## LaBiAl2O6 (I-42m), +0.75% [100] uniaxial strain
DFT (LDA) results
electron effective mass: 0.27 m_e

## MoSeTe (P63mc)
DFT-r2SCAN results
electron effective mass: 0.50 m_e

## Cd4ZnSe5 (I-4m2), -0.8% uniaxial strain along [001]
DFT-PBEsol results
electron effective mass: 0.06 m_e

## Li2VNbO6 (Fm-3m)
WC results
remark: doubtful
electron effective mass: 0.37 m_e

## Sr2HfTiO6 (Amm2), +4.5% shear strain between [001] and [100]
WC results
electron effective mass: 1.72 m_e

## Ba2ZrSnO6 (P4/mmm)
DFT-PBE results
electron effective mass: 0.31 m_e

## Mo2SeS3 (P3m1), +1.6% biaxial strain in the (0001) plane
GFN1-xTB (tight binding) results
remark: doubtful: it relaxed to a cell whose proportions differ from the given one's by over 8%
electron effective mass: 0.79 m_e

## SnGe2SiO8 (P3m1)
DFT-r2SCAN results
electron effective mass: 0.42 m_e

## ordered Sn0.5Si0.5C (P3m1)
DFT-r2SCAN results
electron effective mass: 0.40 m_e

## YAlO3 (C2/m)
DFT-PBE results
electron effective mass: 2.80 m_e

## Y2In3N5 (R-3m)
DFT-PBEsol results
electron effective mass: 0.15 m_e

## Li2Be2SiS (P4mm)
RPBE results
remark: doubtful
electron effective mass: 2.15 m_e